Calculated properties

NaTaN2 (R-3m), (11-20) surface, thickness t = 7.8 Å; GGA-PBEsol; E_surf: 1.88 J m⁻²
NiAsP (Pca21), (010) surface, 5.6 Å film; r2SCAN meta-GGA; E_surf: 0.78 J m⁻²
Bi4Te2Se (R-3m), (11-20) surface, thickness t = 11.0 Å; SevenNet-0 (machine-learned potential); E_surf: 0.27 J m⁻²
NbGaC2 (P-3m1), (11-20) surface, thickness t = 7.0 Å; PET-MAD-S 1.6 (machine-learned potential); E_surf: 1.91 J m⁻²
Ga3P2As (P3m1), (11-20) surface, thickness t = 3.9 Å; r2SCAN meta-GGA (remark: doubtful: it includes the strain energy of another functional's geometry); E_surf: 0.65 J m⁻²
bcc Fe (Im-3m), (111) surface, 8.9 Å film; AM05 (remark: doubtful: it includes the strain energy of another functional's geometry); E_surf: 3.49 J m⁻² [observed: Fe (Im-3m): mean surface energy = 2.1 J/m² (generally measured just below the melting point)]
TiTa (Cmmm), (010) surface, thickness t = 9.2 Å; EAM (force field); E_surf: 1.65 J m⁻²
MoFeGa (I4mm), (100) surface, 4.3 Å film; GGA-PBEsol (remark: doubtful); E_surf: 2.81 J m⁻²
MnP-type PdSi (Pnma), (100) surface, thickness t = 8.4 Å; PET-OMAD-S (machine-learned potential); E_surf: 1.68 J m⁻²
cubic AlSb, (110) surface, thickness t = 13.2 Å; MS2 (remark: doubtful: it includes the strain energy of another functional's geometry); E_surf: 0.69 J m⁻²
Fe2Co3Al (P4/mmm), (110) surface, 4.0 Å film; GGA-PBE; E_surf: 2.15 J m⁻²
ZnBi (Pbca), (001) surface, thickness t = 12.4 Å; GGA-PBE; E_surf: 0.16 J m⁻²
scheelite LaNbO4, (001) surface, thickness t = 5.7 Å; PET-OMAD-S (machine-learned potential); E_surf: 0.34 J m⁻²
ilmenite-type NaBiO3, (11-20) surface, thickness t = 11.2 Å; r2SCAN+rVV10; E_surf: 1.17 J m⁻²
ordered Ta0.5Nb0.5C (R-3m), (11-20) surface, thickness t = 7.9 Å; r2SCAN+SOC (remark: doubtful: it includes the strain energy of another functional's geometry); E_surf: 3.39 J m⁻²
rutile MoO2 (P42/mnm), (001) surface, thickness t = 6.7 Å; GGA-PBEsol; E_surf: 1.67 J m⁻²
TiIrSi2 (P21/m), (010) surface, thickness t = 8.0 Å; GGA-PBE (remark: doubtful: it includes the strain energy of another functional's geometry); E_surf: 1.26 J m⁻²
fluorite-type CoSi2 (Fm-3m), (111) surface, thickness t = 6.1 Å; GGA-PBEsol; E_surf: 1.64 J m⁻²
TaWSi4 (Cmmm), (010) surface, thickness t = 15.9 Å; revPBE (remark: doubtful: it includes the strain energy of another functional's geometry); E_surf: 2.13 J m⁻²
hcp Tc (P63/mmc), (10-10) surface, 7.1 Å film; vdW-DF; E_surf: 2.53 J m⁻²
C49 HfSi2 (Cmcm), (001) surface, 9.1 Å film; GGA-PBE (remark: doubtful: it includes the strain energy of another functional's geometry); E_surf: 1.56 J m⁻²
zinc blende ZnS, (110) surface, thickness t = 7.6 Å; DFT-LDA (remark: doubtful: it includes the strain energy of another functional's geometry); E_surf: 0.63 J m⁻²
Ta (Im-3m), (001) surface, thickness t = 8.2 Å; LDA (VWN) (remark: doubtful: it includes the strain energy of another functional's geometry); E_surf: 2.85 J m⁻² [observed: Ta (bcc, Im-3m): mean surface energy = 2.9 J/m² (best value, extrapolated to 0 K)]
Re (P63/mmc), (0001) surface, thickness t = 15.7 Å; SevenNet-0 (machine-learned potential); E_surf: 2.18 J m⁻²
orthorhombic MnP, (001) surface, thickness t = 5.9 Å; CHGNet 0.3.0 (machine-learned potential); E_surf: 0.97 J m⁻²
LiCoF4 (P21/c), (010) surface, thickness t = 4.8 Å; WC (remark: not the ground state; doubtful: it includes the strain energy of another functional's geometry); E_surf: 0.44 J m⁻²
PtNiSi2 (Pmn21), (100) surface, 7.0 Å film; SevenNet-0 (machine-learned potential); E_surf: 1.04 J m⁻²
ordered TiSi0.5Ge0.5 (Pmn21), (100) surface, thickness t = 3.7 Å; rSCAN (remark: doubtful: it includes the strain energy of another functional's geometry); E_surf: 1.77 J m⁻²
MgGaN (P4/nmm), (100) surface, 7.9 Å film; GGA-PBEsol; E_surf: 1.51 J m⁻²
TiSi (Cmmm), (010) surface, thickness t = 12.4 Å; PBE+rVV10L (remark: doubtful: it includes the strain energy of another functional's geometry); E_surf: 1.38 J m⁻²
IrPdSi2 (Pmn21), (100) surface, 5.2 Å film; PET-MAD-S 1.6 (machine-learned potential); E_surf: 1.91 J m⁻²
Cd2ZnS3 (C2), (100) surface, thickness t = 12.0 Å; PET-OMat-S (machine-learned potential); E_surf: 0.36 J m⁻²